Computed values

According to VASP (PBEsol with hybrid band edges), BAs–BP alloy (10% BP) doped with Be to 10^19.2 cm⁻³, grown at 725 °C, anion share 1 and a hydrogen partial pressure of 10^−3.5 bar, with a post-growth anneal at 575 °C has a decimal logarithm of the hole number density per cubic centimetre of 19.20 and a chemical potential excess over saturation of 0.270 eV. At the r²SCAN+rVV10 level, chromium sulfur bromide in No. 59 shows an area-normalized exfoliation energy of 15.0 meV Å⁻² and an exfoliation energy without dispersion correction of 2.2 meV Å⁻².